Formula & Space group & Functional & Perceptual lightness L* & a* & CIELAB yellow-blue coordinate b* & Chroma (C*_ab) \\
\hline
SrAu3Si2 & C2/m & r2SCAN & 78 & 3 & 3 & 4 \\
Hf4GeC2Bi & P-6m2 & r2SCAN & 78 & -2 & 2 & 3 \\
Pd5GaSi & P4/mmm & r2SCAN & 84 & -2 & 3 & 4 \\
Pd5TlTe & P4/mmm & r2SCAN & 83 & 1 & 5 & 5 \\
Sr2Au9Bi & R-3m & r2SCAN & 81 & 4 & 3 & 5 \\
Ag7Al3 & C2/m & r2SCAN & 85 & 2 & 0.00 & 2 \\
ordered InSb0.25As0.75 & P-43m & r2SCAN+rVV10 & 68 & 1 & 2 & 3 \\
SrAu3Sn3 & Pmmn & r2SCAN & 84 & 2 & -2 & 3 \\
Y2Ir4AlSi3 & P-4m2 & r2SCAN & 76 & 3 & 1 & 3 \\
δ′-Ti2N & I4_1/amd & r2SCAN & 78 & 0.00 & 1 & 1 \\
BaCa4Zn & P4/mmm & r2SCAN & 84 & 0.00 & 11 & 11 \\
Hf4Ga2CN & P-3m1 & r2SCAN & 77 & 0.00 & 0.00 & 0.00 \\
CuAu-type NaBi & - & r2SCAN+rVV10 & 88 & 0.00 & -1 & 1 \\
Ca2RhGa7 & P-4m2 & r2SCAN & 82 & 1 & -1 & 1 \\
Er6Zn23 & Fm-3m & r2SCAN & 82 & 0.00 & 1 & 1 \\
Hf2CuGa3 & Cm & r2SCAN & 74 & 2 & -2 & 3 \\